First-principles data

According to PBE0-D3(BJ)/SMD//B3LYP-D4, the SiH2-Si + NH2O⁻ reaction in water (Si–Si cleavage, (100)-like edge of the H-capped Si10 cage) (3 additional explicit water molecules, 1 M etchant, associative mechanism) (remark: this method missed its lab check) has a Gibbs free energy of the fourth transition state (H transfer) relative to the separated reactants at 25 °C of 59.2 kJ mol⁻¹ and a Gibbs free energy of the product complex relative to the separated reactants at 25 °C of -22.2 kJ mol⁻¹.

At the DD-r²SCAN level, Si-site C complexed with Si-site Ge in beta-Si3N4 (net spin moment: 0 μB for charge 0, 1 μB for charge -1, metastable defect configuration for charge 0) shows a configuration-coordinate difference ΔQ between the q = 0 and q = -1 equilibrium geometries of 3.44 amu^½ Å and a maximum ionic displacement between the 0 and -1 charge states of 0.50 Å.

At the r²SCAN+rVV10//rev-vdW-DF2 level, the surface reaction of adsorbed ScBr3 with adsorbed H, giving adsorbed ScBr2 and HBr, on the mixed Sc/Si-terminated (010) face of ScSi with axes ordered c < a < b (remark: the same calculation in rev-vdW-DF2 missed its lab check; the path's real top is probably higher; probably too high; only an estimate, as no saddle converged; the top lies below the separated reactants or products) shows an activation energy relative to the separately adsorbed reactants of 2.94 eV.

According to LAK on r²SCAN geometries, an O atom (neighbours Ga at 1.83 Å (which has 4 O), Ga at 1.88 Å (3 O), Zn at 2.00 Å (4 O); 3.03 Å from the defect) at an O vacancy holding one H (charge 0; as H on metal; the missing O was bonded to 1 In and 2 Ga; nearest metals Ga at 1.7 Å, In at 2.2 Å, Ga at 2.8 Å, Ga at 2.8 Å and Ga at 3.3 Å) in amorphous 1:3:2 indium-gallium-zinc oxide (remark: a learned potential made the glass; this form is never the stable one in HSE06) has an integrated s spin density within the atom's PAW sphere of 0.008 electrons and an α minus β p-electron population in the atom's PAW sphere of 0.062 electrons.

According to TASK, Ge on Si's site near the interface of SiO2 on Si0.75Ge0.25(001) strained to Si (4-coordinated site (all O) in amorphous SiO2, 2.2 Å away from interface 1) (remark: one site in one model; shallow levels aren't counted) has a defect charge q stable over the whole Si0.75Ge0.25 bandgap of 0.00 e.

At the r²SCAN molecular dynamics level, the recoil ejection of Hf from the surface of reconstruction of clean monoclinic HfO2(001) in which S was then put in place of O at 2.8 per nm² (kick along the outward normal to the Hf atom, which has 4 Hf-O and 2 Hf-S bonds to the surface and lies 1.16 Å below the highest atom, 1.06 nm² cell at 0 K, one trajectory after a recoil of 16.98 eV, the departing fragment being the kicked atoms with any ligands that hung on them, less any that have broken away) shows a kinetic energy of the departing fragment along the surface normal at t = 13.77 fs of 14.75 eV, a kinetic energy of the departing fragment along the surface normal at t = 25.47 fs of 12.26 eV, a kinetic energy of the departing fragment along the surface normal at t = 40.96 fs of 9.95 eV, a kinetic energy of the departing fragment along the surface normal at t = 58 fs of 8.31 eV, a kinetic energy of the departing fragment along the surface normal at t = 72.98 fs of 7.15 eV and a kinetic energy of the departing fragment along the surface normal at t = 93.98 fs of 4.46 eV.

At the LAK on r²SCAN geometries level, a Ga atom (bonded to 6 O at 1.92 to 2.27 Å) in indium gallium oxide (amorphous, 1 In per 5 Ga) (defect-free, melt-quenched sample 7) (remark: such values missed their lab check; a learned potential made the glass) shows a C_Q(⁷¹Ga) of 18.6 MHz.

According to rev-vdW-DF2, the reaction Ru(C6H6)(chd)* → Ru(cyclo[CCHCHCHCHCH])(chd)* + H* on Al-terminated RuAl(100) precovered with 6.2 CH3 per nm² (1.61 nm² cell, chd: 1,3-cyclohexadiene) (remark: this method missed its lab check on clean surfaces' barriers; the barrier may be too high, as the path starts above the reactants' lowest state) has a reaction barrier measured from the adsorbed reactant of 2.22 eV and a TS energy vs. gas-phase reactant of 1.44 eV.

At the r²SCAN+rVV10 level, RuO4/fluorinated rutile-SnO2(110) (F_t 4.7 nm⁻², F_br 4.7 nm⁻²) (intact molecule, surface coverage 0.78 nm^-2) shows a slab deformation energy of 0.01 eV, an adsorbate contribution to the deformation energy of 0.01 eV, an adsorbate-surface interaction energy E_int at the adsorbed geometry of -0.49 eV, a ΔE_c,nl on adsorption (nonlocal dispersion term) of -0.25 eV, a ΔZPE_ads of 0.02 eV and a highest normal-mode wavenumber of the adsorbate in the harmonic approximation of 988 cm^-1.

According to PBEsol on r²SCAN+rVV10 geometries, a free-standing (001) slab of tetragonal (P42/nmc) ZrO2 with 6 cation layers (each surface loses 1 O per 26 Å² cell and gains 2 Cl per O lost, hkl referred to a 3.6 × 3.6 × 5.2 Å cell) (remark: not checked against measurements; the bare film is only metastable; it may have no barrier to the lower form; only metastable) has an energy of the exchange reaction between the bare film and HCl, evolving H2O, per O replaced by 2 Cl (negative if exothermic) of -0.410 eV.

At the HSE06 (partly with r²SCAN force constants) + T-matrix and Boltzmann transport level, interstitial Mn in 3C-SiC [F-43m] (charge +2, 5 unpaired electrons, no free-carrier scattering, 1e20 defects/cm³) (remark: the same calculation in r2SCAN missed its lab check on dopants that give free carriers; the defect's scattering is probably a little low; leaves out scattering by the defect's spin or reorientation; may not be converged in the phonon mesh) shows a lattice thermal conductivity (LTC) at T = 200 K of 330 W/(m·K), a lattice thermal conductivity (LTC) at T = 400 K of 178 W/(m·K) and a lattice thermal conductivity (LTC) at T = 600 K of 128 W/(m·K).

At the transition-state theory on RPBE//r²SCAN+rVV10 level, the reaction N-AlMe(OiPr)* + NH2 → N-Al(NH2)(OiPr)* + Me (ligand's substitution by a radical; following N-H* + AlMe2(OiPr) → N-AlMe(OiPr)* + CH4; the grafted Al is bonded to one N and one NH2 of the surface) on AlN(10-10) with NH2 on every surface Al and H on every surface N, one per atom (in-plane supercell area 0.93 nm²) (remark: not checked against measurements) shows a log rate (base 10, s⁻¹ per free site) with the gas at 1 Torr as the initial state, at 100 °C of -15.7, a log rate (base 10, s⁻¹ per free site) with the gas at 1 Torr as the initial state, at 200 °C of -11.8, a log rate (base 10, s⁻¹ per free site) with the gas at 1 Torr as the initial state, at 300 °C of -9.3 and a log rate (base 10, s⁻¹ per free site) with the gas at 1 Torr as the initial state, at 400 °C of -7.5.

According to r²SCAN molecular dynamics, one impact of a neutral 50 eV Ar atom on bare TiN(100) (incident at 75° from the normal, on a line that passes 1.63 Å from N at the top and 1.45 Å from Ti 0.2 Å below the top, slab at 0 K, depths below the host's highest atom, negative above it) (remark: one trajectory, not a mean) has a r(projectile–nearest atom) at t = 0.8 fs of 4.33 Å, a r(projectile–nearest atom) at t = 5 fs of 4.16 Å, a r(projectile–nearest atom) at t = 9.2 fs of 3.91 Å, a r(projectile–nearest atom) at t = 13.4 fs of 3.62 Å, a r(projectile–nearest atom) at t = 17.6 fs of 3.43 Å and a r(projectile–nearest atom) at t = 21.8 fs of 3.36 Å.

According to r²SCAN+rVV10//rev-vdW-DF2, the dissociation of adsorbed CCCH2CHC(O)O into adsorbed CCCH2CC(O)O and H on Ir(100) (remark: the same calculation in rev-vdW-DF2 missed its lab check) has a reaction barrier measured from the adsorbed reactant of 0.56 eV.

At the rev-vdW-DF2 level, an ordered monolayer of the thiol C8H18S (R-SH → RS* + ½ H2, R = octyl) on bare (100)-oriented ZrN surface (1-molecule cell, 3.18 molecules/nm²) (remark: not checked against measurements) shows a ΔE_rxn per molecule (vs uncoated surface + gas, negative if favourable) of -2.46 eV, an area-normalised energy of reaction between the uncoated substrate and the vapour (negative when exothermic) of -7.8 eV/nm² and a Φ_bare of 2.73 eV.

At the r²SCAN on HSE06 geometries level, Sc on Hf's site in HfSiO4 [I41/amd] (charge +1, spin 1, about C1 symmetry, nucleus: Si with 4 O at 1.60 to 1.67 Å, 3.28 Å from the atom with the most spin) (remark: a lower, rearranged state exists; the isotropic part lacks core polarization) shows an isotropic hyperfine interaction with the ²⁹Si nucleus of 13.3 MHz and a ²⁹Si anisotropic HFCC A_aniso (A∥ = A_iso + 2A_aniso) of -0.25 MHz.